Calculated properties

crystal  space group  system  functional  remark  result
A15 AlMo3  Pm-3n  bismuth substituting for molybdenum (BiMo), 8.33% Bi  OFR2  -  DOS within ~0.4 eV of EF 0.661 states/eV per atom
MnIr2Ni6  P-1  (001) surface, 16.2 Å film  r²SCAN+rVV10  not the ground state; doubtful: it includes the strain energy of another functional's geometry  γ_surf 2.83 J/m^2